DFT results

Rh [Fm-3m], jump of one solute Mn atom into a neighboring Rh vacancy, 2.69 Å jump with fractional vector 0, 0.5, 0.5 by DFT-PBEsol (remark: not checked against measurements) → migration energy Em 1.18 eV
silver [Fm-3m], impurity-diffusion jump of one indium atom into a neighboring silver vacancy, hop length 2.9 Å, hop vector (0, 0.5, 0.5) in units of the lattice vectors a, b, c by DFT-PBEsol (remark: not checked against measurements) → migration energy Em 0.48 eV